Simulation summary

a shorted capacitor of polar (Pca21) Hf0.5Zr0.5O2 (001) on Ti-ended TiN(111) and under Ta-ended TaN(111), 8 cation planes thick, ordered alloy, rock-salt TiN and rock-salt TaN strained to fit the film, abrupt single-domain model, polarization counted from cubic fluorite, at the bottom electrode
functional: PBEsol with a finer k-mesh on r2SCAN+rVV10 geometries
remark: the same calculation in r2SCAN+rVV10 missed its lab check; an electrode reconstructed; includes any change in the interface's bonding
electron barrier change ΔΦn upon polarization switching (away from the electrode minus toward it): 0.56 eV

shorted thin-film capacitor of wurtzite-structured Zn₀.₆₇Mg₀.₃₃O(0001) with Ni-terminated NiAl(001) as top and bottom electrodes, film thickness: 8 cation planes, alloy order: zigzag minority-cation chains, electrodes: CsCl-type NiAl strained to the film, interfaces: abrupt, single domain
functional: PBEsol with a finer k-mesh on r2SCAN+rVV10 geometries
remark: the same calculation in r2SCAN+rVV10 missed its lab check; a band edge is near the Fermi level in r2SCAN+rVV10, so carriers may spill into the film; includes any change in the interface's bonding
electron barrier change ΔΦn upon polarization switching (away from the electrode minus toward it): -0.40 eV

(0001)-oriented wurtzite Al₀.₆₇Sc₀.₃₃N between shorted (111)-oriented platinum electrodes, 8 cation planes thick, ordered alloy with zigzag chains of the rarer cation, fcc Pt strained to fit the film, single domain, with 1/3 F added for each outermost cation at its top interface, at the bottom electrode
functional: PBEsol on r2SCAN+rVV10 geometries
remark: the same calculation in r2SCAN+rVV10 missed its lab check; an interface reacted; includes any change in the interface's bonding
electron barrier change ΔΦn upon polarization switching (away from the electrode minus toward it): -0.43 eV

zero-bias junction of FE Hf₀.₅Zr₀.₅O₂(001) (Pca2_1) with Ti-terminated TiC(111) on both sides, single-domain ordered-alloy slab with 8 cation planes, rock-salt-structured TiC strained to match it, abrupt contacts, P = 0 for cubic fluorite
functional: LDA on r2SCAN+rVV10 geometries
remark: the same calculation in r2SCAN+rVV10 missed its lab check; includes any change in the interface's bonding
electron barrier change ΔΦn upon polarization switching (away from the electrode minus toward it): 0.39 eV